Computed values

When WSiAs (space group P4/nmm) (keeping the TaSiAs lattice) is calculated with PET-OMAD-S (machine-learned potential) (remark: without LO-TO splitting), the highest optical phonon frequency at Γ is 444 cm-1.